Calculated properties

| Compound | Space group | Case | Theory | Remark | Isotropic ²⁹Si hyperfine coupling a [MHz] | Axial ²⁹Si hyperfine coupling b (A∥ = a + 2b) [MHz] |
|---|---|---|---|---|---|---|
| 4H-SiC | P6₃mc | Mg_Si-Oᵢ pair, 4H polytype, charge -1, spin 1/2, on the quasi-cubic site of Si, about Cs symmetry, nucleus: Si with 4 C at 1.81 to 1.88 Å, 1.81 Å from the atom with the most spin, mean of 2 alike | r2SCAN on HSE06 geometries | the isotropic part lacks core polarization | 33.2 | 0.92 |
| Si | - | Se_Si-Clᵢ pair, charge 0, spin 1/2, about Cs symmetry, nucleus: Si with 3 Si at 2.34 to 2.35 Å and 1 Se at 2.41 Å, 4.15 Å from the atom with the most spin | r2SCAN on HSE06 geometries | probably depends on the cell's size; sensitive to the k-mesh; the isotropic part lacks core polarization | -10.6 | -6.22 |